1. tetragonal mercury beryllium sulfide (HgBeS2) (space group No. 122): r2SCAN+rVV10 E_f -0.70 eV/atom
2. Sc2RuIr (space group Fm-3m): r2SCAN meta-GGA E_f -0.90 eV/atom
3. half-Heusler TaRuSb: HSE06 hybrid DFT E_f -0.61 eV/atom
4. NASICON-type MnTi4(PO4)6: r2SCAN+U E_f -2.80 eV/atom
5. hexagonal titanium vanadium tin carbide (TiVSnC) (space group No. 186): GGA-PBEsol E_f -0.61 eV/atom
6. orthorhombic Sr4Ag3Mn2O4S4 (space group No. 72): r2SCAN meta-GGA E_f -1.88 eV/atom
7. tetragonal copper beryllium tin telluride (Cu2BeSnTe4) (space group No. 82): r2SCAN+rVV10 E_f -0.23 eV/atom
8. tetragonal SbCl3F2 (space group No. 82): r2SCAN+D4 E_f -1.53 eV/atom
9. trigonal SrGeTeO6 (space group No. 149): GGA-PBEsol E_f -1.89 eV/atom
10. rhombohedral barium tantalum oxide (Ba3Ta2O8) (space group No. 166): r2SCANh E_f -3.24 eV/atom
11. cubic Li4MgPd6Ag4Si16 (space group No. 216): r2SCAN meta-GGA E_f -0.23 eV/atom
12. tetragonal MgGa2SiAs4 (space group No. 121): HSE06 hybrid DFT E_f -0.41 eV/atom
13. hexagonal ErFe2Al intermetallic (space group No. 194): r2SCAN meta-GGA E_f -0.23 eV/atom
14. orthorhombic titanium niobium boride (Ti2Nb3B6) (space group No. 65): r2SCAN meta-GGA E_f -0.92 eV/atom
15. MgHfO3 (space group R3c): r2SCAN+rVV10 E_f -3.49 eV/atom
16. ZnAl4As4Se (space group R3m): HSE06 hybrid DFT E_f -0.66 eV/atom